Calculated properties

Si substituting for Hf near the a-HfO$_{2}$/a-InGaZn$_{4}$O$_{7}$ interface, 2.5 Å into the amorphous HfO2 from interface 1, at a site bonded to 7 O
functional: r2SCAN meta-GGA
remark: one site in one model; includes a wider rearrangement of the stack; involves a charge at which the stack's own anions bond to each other; not converged with the cell's size; the same calculation in HSE06 missed its lab check
defect level (+2/0) above E$_{V}$ of a-InGaZn$_{4}$O$_{7}$: 0.63 eV

C substituting for O near the a-Al$_{2}$O$_{3}$/a-InGaZn$_{4}$O$_{7}$ interface, 1.9 Å into the amorphous InGaZn4O7 from interface 1
functional: HISS
remark: one site in one model; the glass itself may hold the carrier; includes a wider rearrangement of the stack; an unsure charge correction; the same calculation in HSE06 missed its lab check
defect level (+6/-2) above E$_{V}$ of a-InGaZn$_{4}$O$_{7}$: 2.99 eV